DFT-r2SCAN run on ScCuTeO6 (P42nm, tetragonal) finished: average volume per atom = 11.1 Å^3/atom